{"compound": "Ba₂LuFeO₆", "space_group": "#225", "method": "r2SCAN+U", "CBM effective mass [m0]": 1.70}
{"compound": "K₂NdAcTe₄", "space_group": "#10", "method": "r2SCAN+rVV10", "CBM effective mass [m0]": 0.54}
{"compound": "C49H26", "space_group": "P1", "method": "r2SCAN+rVV10", "CBM effective mass [m0]": 3.90}
{"compound": "Rb3KOs2O8", "space_group": "P-3m1", "method": "r2SCAN", "CBM effective mass [m0]": 11.00}
{"compound": "K₅OIBr₂", "space_group": "#71", "method": "r2SCAN+rVV10", "CBM effective mass [m0]": 0.40}
{"compound": "C₈H₈Br₂", "space_group": "#14", "method": "r2SCAN+rVV10", "CBM effective mass [m0]": 0.87}
{"compound": "Sr₂₂Nb₁₀O₄₇", "space_group": "#1", "method": "r2SCAN", "CBM effective mass [m0]": 8.50}
{"compound": "C10H10Cu3N4O12", "space_group": "P21/c", "method": "r2SCAN+rVV10", "CBM effective mass [m0]": 14.00}
{"compound": "Mg₃(PO₄)₂-III", "method": "r2SCAN", "CBM effective mass [m0]": 0.48}
{"compound": "Fe₂MoO₄", "space_group": "#12", "method": "r2SCAN+U", "CBM effective mass [m0]": 7.50}
{"compound": "Na₄CaU₃N₈", "space_group": "#166", "method": "r2SCAN", "CBM effective mass [m0]": 8.50}
{"compound": "Nb2O3", "space_group": "R-3", "method": "r2SCAN", "CBM effective mass [m0]": 5.30}
{"compound": "C₁₃H₉BrN₄", "space_group": "#9", "method": "r2SCAN+rVV10", "CBM effective mass [m0]": 5.30}
{"compound": "FrSmZnSe₃", "space_group": "#63", "method": "r2SCAN+rVV10", "CBM effective mass [m0]": 0.48}
{"compound": "BiPdO₃", "space_group": "#11", "method": "r2SCAN", "CBM effective mass [m0]": 2.50}
{"compound": "TiF₄", "space_group": "#15", "method": "r2SCAN+rVV10", "CBM effective mass [m0]": 24.00}